Calculated properties

Li8WSe3O16 (space group No. 3) by HSE06 → volume per atom 10 Å³/atom
Pb2SrCaS4 (space group P2/m) by HSE06 → volume per atom 26 Å³/atom
TiRuAl5 (space group No. 123), -1% isotropic strain within the (001) plane by PBEsol → volume per atom 16 Å³/atom
AgCu7 (space group No. 187), under 9 GPa pressure by GFN1-xTB (tight binding) → volume per atom 15 Å³/atom
Al6GaP4As3 (space group R3m), -1.6% biaxial strain in the (0001) plane by HSE06 → volume per atom 21 Å³/atom
LuRuZn4 (space group No. 216) by PET-OMat-S (machine-learned potential) → volume per atom 15 Å³/atom
HfTaC2 (space group No. 166), -2% isotropic strain within the (10-10) plane by PBEsol → volume per atom 11 Å³/atom
MgMn3SeSTe2 (space group Cm) by PBEsol → volume per atom 27 Å³/atom